First-principles data

ThBaN2 [R-3m]
functional: r2SCAN meta-GGA
crystallographic density Dx: 8.29 g/cm3
energy relative to competing phases: 28 meV per atom
cohesive energy of the solid: 5.79 eV/atom

Cu2SiTe3 [Imm2]
functional: r²SCAN+rVV10
crystallographic density Dx: 5.81 g/cm3
energy relative to competing phases: 21 meV per atom
cohesive energy of the solid: 3.52 eV/atom
DOS(EF): 0.12 per eV per atom
measured: Cu2SiTe3 (phase not stated): density = 5.47 g/cm³

ordered Hg0.75Cd0.25 [P63/mmc]
functional: r²SCAN+rVV10
photon-energy span of the hyperbolic band: 0.00 eV
C*: 4
color coordinate L*: 89
a*: 2
b*: -3
smallest eigenvalue of the plasma frequency tensor: 6.80 eV

Cu2Sr3S2F4 [R-3m]
functional: r2SCAN meta-GGA
magnetic moment per atom: 0.00 μB per atom

MoCs2O4 [Pnma]
functional: r2SCAN meta-GGA
E_f: -2.26 eV/atom
measured: formation enthalpy = -1514.6 kJ/mol (rhombic, 298 K)

HgTe2O5 [Pbcn]
functional: r2SCAN meta-GGA
average volume per atom: 17.5 A^3/atom

rhombohedral USrO4
functional: HSE06 hybrid DFT
computed lowest direct bandgap: 3.93 eV

SnSr2B6S12 [Cc]
functional: r2SCAN meta-GGA
E_f: -0.88 eV/atom